First-principles data

Al1 Cu3 S4 in I-42m
functional: hybrid DFT (HSE06)
computed VBM–CBM gap: 0.00 eV

CrGa4 in Im-3m
functional: DFT (r2SCAN)
bulk modulus: 101 GPa

Be6 Nb3 Ni20 in Fm-3m
functional: DFT (r2SCAN)
net spin moment: 0.00 Bohr magnetons per atom

C1 Ca3 N2 Te2 in C2/m
functional: DFT (r2SCAN)
mass density: 3.65 g/cm3
signed distance to the hull of all other phases (positive above): 56 meV/atom
E_coh: 4.92 eV per atom